Simulation summary

Crystal	Space group	Case	Functional	Seebeck coefficient at 600 K and an electron concentration of 10²⁰ cm⁻³ in the constant relaxation time approximation [uV/K]	Conductivity effective mass at an electron concentration of 10²⁰ cm⁻³ and 600 K [m0]	Fermi surface complexity factor at 600 K for an electron concentration of 10²⁰ cm⁻³	Maximum n-type power factor at 600 K (τ = 10 fs) [μW/(cm K²)]	Maximum n-type power factor along the best axis at 600 K (τ = 10 fs) [μW/(cm K²)]	Ratio of the maximum n-type power factor along the best axis to the worst-axis power factor at the same carrier concentration and 600 K
ZnGeAsP	I212121	temperature: 600, bands: hse06, doping: 20	Boltzmann transport at a constant relaxation time (r²SCAN's bands fitted to HSE06's, with spin-orbit coupling)	-219	0.29	8.7	64.1	67.5	1.1